Calculated properties

We ran r2SCAN on an In atom (neighbours O at 2.12, 2.15, 2.16 and 2.25 Å; H at 1.86 Å; nearest metal Zn at 2.97 Å; 1.86 Å from the defect) at an O vacancy holding one H (charge +1; as H on metal; the missing O was bonded to 2 In and 1 Zn; nearest metals In at 2.0 Å, In at 2.1 Å, Zn at 2.2 Å, Zn at 3.1 Å and Ga at 3.2 Å) in low-density amorphous InGaZnO$_4$ (5.24 g/cm³) (remark: not checked against measurements; a learned potential made the glass; without the cell's charged background, about 0.2 eV higher per unit of positive charge; with the core hole its sign may differ) and found that its initial-state In 1s binding-energy shift (relative to its element's mean in the defect-free film) is 0.64 eV and its initial-state In 1s binding-energy shift (relative to the same atom without the defect) is 0.48 eV.

When an In atom (bonded to 6 O; 3.53 Å from the defect) at an O vacancy holding one H (charge -1; as H on metal; the missing O was bonded to 3 In and 1 Zn; nearest metals Zn at 1.7 Å, In at 2.1 Å, In at 2.4 Å, In at 2.5 Å and In at 3.5 Å) in amorphous multicomponent oxide with In, Ga and Zn cations in a mole ratio of 3:1:2 is calculated with r2SCAN (remark: not checked against measurements; a learned potential made the glass; it may ionize in a larger cell; metals trap two of the electrons, and in HSE06 such forms are almost never as stable as charge +1; without the cell's charged background, about 0.2 eV higher per unit of positive charge; with the core hole its sign may differ), the initial-state In 1s binding-energy shift (relative to its element's mean in the defect-free film) is -0.16 eV and the initial-state In 1s binding-energy shift (relative to the same atom without the defect) is -0.32 eV.